Computed values

| Compound | Case | Functional | Remark | log K for binding at 25 °C |
|---|---|---|---|---|
| ligand exchange [TiF(H2O)5]³⁺ + F⁻ → [TiF2(H2O)4]²⁺ + H2O in water | - | ωB97M-V/C-PCM//B3LYP-D4 with no outer waters | the same calculation in ωB97M-V/SMD missed its lab check | 43.0 |
| aqueous equilibrium [Ce(SO4)(H2O)7]⁺ + SO4²⁻ ⇌ [Ce(SO4)2(H2O)6]⁻ + H2O | ligand, in any protonation state: sulfate | r2SCAN-D4/SMD//B3LYP-D4 with 12 explicit outer waters | the same calculation in ωB97M-V/SMD missed its lab check; the method's mean absolute error on like measurements is 1.9 log units; Ce's f orbital was held fixed, which can move it by several kJ/mol | 4.9 |